Simulation summary

We ran r²SCAN on BaC2Ni [Amm2, No. 38] (at T = 300 K) and found that its 50% thermal conductivity accumulation frequency is 70 cm^-1 and its 90% thermal conductivity accumulation frequency is 179 cm^-1. When BiHf2InPt2 [I-42d, No. 122] (at T = 300 K) is calculated with r²SCAN, the 50% thermal conductivity accumulation frequency is 45 cm^-1 and the 90% thermal conductivity accumulation frequency is 104 cm^-1. We ran r2SCAN+U on Sm2MnTiO6 [P21/c] (at 300 K) and found that its 50% thermal conductivity accumulation frequency is 53 cm^-1 and its 90% thermal conductivity accumulation frequency is 181 cm^-1. When SrAgScSe3 [P21/m] (at 300 K) is calculated with r²SCAN, the 50% thermal conductivity accumulation frequency is 30 cm^-1 and the 90% thermal conductivity accumulation frequency is 145 cm^-1. When AlIn2P3 [I-4m2, No. 119] (at T = 300 K) is calculated with r²SCAN, the 50% thermal conductivity accumulation frequency is 46 cm^-1 and the 90% thermal conductivity accumulation frequency is 133 cm^-1. When MgNi4O8 [R-3m, No. 166] (at T = 300 K) is calculated with r2SCAN+U, the 50% thermal conductivity accumulation frequency is 96 cm^-1 and the 90% thermal conductivity accumulation frequency is 239 cm^-1. When Li16N8Nb2O [R-3, No. 148] (at T = 300 K) is calculated with r²SCAN, the 50% thermal conductivity accumulation frequency is 92 cm^-1 and the 90% thermal conductivity accumulation frequency is 168 cm^-1. When BaDy2O4 [Pnma] (at 300 K) is calculated with r²SCAN, the 50% thermal conductivity accumulation frequency is 56 cm^-1 and the 90% thermal conductivity accumulation frequency is 132 cm^-1. We ran r²SCAN on As2Ca2Zn [Cmc21, No. 36] (at T = 300 K) and found that its 50% thermal conductivity accumulation frequency is 51 cm^-1 and its 90% thermal conductivity accumulation frequency is 143 cm^-1. When GaO8Sr4Ta [Cmmm, No. 65] (at T = 300 K) is calculated with r²SCAN, the 50% thermal conductivity accumulation frequency is 66 cm^-1 and the 90% thermal conductivity accumulation frequency is 325 cm^-1. We ran r²SCAN on Li2CaSiO4 [I-42m] (at 600 K) and found that its 50% thermal conductivity accumulation frequency is 118 cm^-1 and its 90% thermal conductivity accumulation frequency is 410 cm^-1. We ran r²SCAN on weberite-type NbNd3O7 [Pnma, No. 62] (at T = 300 K) and found that its 50% thermal conductivity accumulation frequency is 53 cm^-1 and its 90% thermal conductivity accumulation frequency is 205 cm^-1. When ThNiSn [F-43m] (at 600 K) is calculated with r²SCAN, the 50% thermal conductivity accumulation frequency is 61 cm^-1 and the 90% thermal conductivity accumulation frequency is 106 cm^-1. When ordered ZnGe0.5Si0.5P2 [I-4, No. 82] (at T = 300 K) is calculated with r²SCAN, the 50% thermal conductivity accumulation frequency is 50 cm^-1 and the 90% thermal conductivity accumulation frequency is 91 cm^-1. We ran r²SCAN on wolframite-type magnesium tungstate [P2/c, No. 13] (at T = 600 K) and found that its 50% thermal conductivity accumulation frequency is 76 cm^-1 and its 90% thermal conductivity accumulation frequency is 370 cm^-1. When Hf7O16Sr2 [R-3, No. 148] (at T = 600 K) is calculated with r²SCAN, the 50% thermal conductivity accumulation frequency is 61 cm^-1 and the 90% thermal conductivity accumulation frequency is 154 cm^-1. We ran r2SCAN+rVV10 on NbS4 [C2/c, No. 15] (at T = 600 K) and found that its 50% thermal conductivity accumulation frequency is 53 cm^-1 and its 90% thermal conductivity accumulation frequency is 130 cm^-1. We ran r²SCAN on Li4TaN3 [Ibca] (at 600 K) and found that its 50% thermal conductivity accumulation frequency is 63 cm^-1 and its 90% thermal conductivity accumulation frequency is 328 cm^-1. We ran r²SCAN on CaAlSiN3 [P21] (at 300 K) and found that its 50% thermal conductivity accumulation frequency is 77 cm^-1 and its 90% thermal conductivity accumulation frequency is 303 cm^-1. We ran r²SCAN on D019 MoRh3 [P63/mmc, No. 194] (at T = 300 K) and found that its 50% thermal conductivity accumulation frequency is 144 cm^-1 and its 90% thermal conductivity accumulation frequency is 195 cm^-1. We ran r2SCAN+rVV10 on ordered CdTe0.5Se0.5 [P-4m2, No. 115] (at T = 300 K) and found that its 50% thermal conductivity accumulation frequency is 23 cm^-1 and its 90% thermal conductivity accumulation frequency is 68 cm^-1. We ran r²SCAN on kesterite-type Ag2GeSe4Zn (at T = 300 K) and found that its 50% thermal conductivity accumulation frequency is 32 cm^-1 and its 90% thermal conductivity accumulation frequency is 95 cm^-1. We ran r²SCAN on defect stannite zinc gallium selenide (at T = 300 K) and found that its 50% thermal conductivity accumulation frequency is 43 cm^-1 and its 90% thermal conductivity accumulation frequency is 87 cm^-1. When monoclinic ErLiO2 (at T = 600 K) is calculated with r²SCAN, the 50% thermal conductivity accumulation frequency is 56 cm^-1 and the 90% thermal conductivity accumulation frequency is 256 cm^-1. We ran r2SCAN+rVV10 on BaS3Se [Pnma, No. 62] (at T = 300 K) and found that its 50% thermal conductivity accumulation frequency is 34 cm^-1 and its 90% thermal conductivity accumulation frequency is 113 cm^-1. We ran r2SCAN+U on cobalt orthovanadate [Cmc21, No. 36] (at T = 300 K) and found that its 50% thermal conductivity accumulation frequency is 66 cm^-1 and its 90% thermal conductivity accumulation frequency is 141 cm^-1. When ordered Mg0.25Cd0.75Se [P-43m, No. 215] (at T = 300 K) is calculated with r2SCAN+rVV10, the 50% thermal conductivity accumulation frequency is 26 cm^-1 and the 90% thermal conductivity accumulation frequency is 62 cm^-1. We ran r2SCAN+rVV10 on AlCuGeTe4 [I-4, No. 82] (at T = 600 K) and found that its 50% thermal conductivity accumulation frequency is 34 cm^-1 and its 90% thermal conductivity accumulation frequency is 67 cm^-1. When Al2SiS [I-42d] (at 300 K) is calculated with r²SCAN, the 50% thermal conductivity accumulation frequency is 82 cm^-1 and the 90% thermal conductivity accumulation frequency is 173 cm^-1. When O10P2Sn5 [P-1, No. 2] (at T = 300 K) is calculated with r²SCAN, the 50% thermal conductivity accumulation frequency is 26 cm^-1 and the 90% thermal conductivity accumulation frequency is 158 cm^-1. We ran r²SCAN on CaCuO2 [Cmmm, No. 65] (at T = 300 K) and found that its 50% thermal conductivity accumulation frequency is 108 cm^-1 and its 90% thermal conductivity accumulation frequency is 303 cm^-1. We ran r²SCAN on cobalt thiogallate [I-42m, No. 121] (at T = 600 K) and found that its 50% thermal conductivity accumulation frequency is 54 cm^-1 and its 90% thermal conductivity accumulation frequency is 110 cm^-1.